When Zr$_2$SOH$_2$Br$_2$ (space group Pm, No. 6) is calculated with RPA@r2SCAN, the alloy formation enthalpy from the R3m parent compounds ZrSHBr and ZrOHBr is 12.06 meV per atom.
When Zr$_4$SO$_3$H$_4$Br$_4$ (space group R3m, No. 160) is calculated with DFT-LDA (remark: doubtful: it includes the strain energy of another functional's geometry), the alloy formation enthalpy from the R3m parent compounds ZrSHBr and ZrOHBr is 13.62 meV per atom.